DFT results

crystal & symmetry & method & remark & computed largest spacing between adjacent energy levels near the Fermi level [eV] \\
\hline
La$_{6}$Ni$_{2}$In$_{2}$SbS$_{13}$ & P3 & r2SCAN & not the ground state & 0.691 \\